* O7ScSi2Y (C2), gallium at the silicon position, 1 in 6: r²SCAN+D3(BJ) (remark: doubtful: it includes the strain energy of another functional's geometry) energy of substitution 5.95 eV
* Mg2ZnO3 (P-3m1), Cu substituting for Zn, 1 in 4: DFT (PBEsol) energy of substitution 2.22 eV
* Ge2N4Si (I-42d), carbon at the nitrogen position, 1 in 16: PBE+D3 (remark: doubtful: it includes the strain energy of another functional's geometry) energy of substitution 2.44 eV
* AuSb2 (Pa-3), germanium at the antimony position, 1 in 16: PET-OMat-S (machine-learned potential) energy of substitution 0.13 eV
* MgCd4ZnS6 (P3m1), Ag substituting for Cd (site 3 of 4), 1 in 16: DFT (PBEsol) energy of substitution 1.91 eV
* AlGa5N6 (R3), phosphorus at the nitrogen position (site 2 of 4), 1 in 24: r2SCAN meta-GGA energy of substitution 2.46 eV
* O2Si (I4_1/amd), boron at the silicon position, 1 in 10: DFT (PBEsol) (remark: doubtful) energy of substitution 5.21 eV
* ClCu2N2Sc (P-6m2), zirconium at the scandium position, 1 in 4: r2SCAN meta-GGA energy of substitution -0.61 eV
* C2SiTi (R3m), nitrogen at the carbon position (next to 1 Si and 3 Ti), 1 in 14: DFT (PBE) (remark: doubtful: it includes the strain energy of another functional's geometry) energy of substitution -2.32 eV
* AsGa3Sb2 (P3m1), selenium at the arsenic position, 1 in 4: DFT (PBE) energy of substitution -0.01 eV
* ordered Cd0.25Hg0.5Zn0.25Te (I-4), bismuth at the cadmium position, 1 in 4: PET-OMAD-S (machine-learned potential) energy of substitution 1.17 eV
* AsIn2Pt8 (P4/mmm), tin at the indium position, 1 in 8: DFT (PBEsol) energy of substitution -0.13 eV
* calcite-type CMgO3, hydrogen at the oxygen position, 1 in 18: MACE-MPA-0+D3(BJ) (machine-learned potential) energy of substitution 4.60 eV
* GePdTi (P31m), aluminum at the germanium position (next to 3 Pd and 6 Ti), 1 in 9: DFT (PBEsol) (remark: doubtful: it includes the strain energy of another functional's geometry) energy of substitution 0.66 eV
* ordered In0.5Al1.5O3 (R3), lead at the indium position, 1 in 4: TPSS (remark: doubtful: it includes the strain energy of another functional's geometry) energy of substitution 2.66 eV
* MoNbS2Se2 (P3m1), tungsten at the molybdenum position, 1 in 4: PET-OMAD-S (machine-learned potential) (remark: doubtful: it includes the strain energy of another functional's geometry) energy of substitution 0.26 eV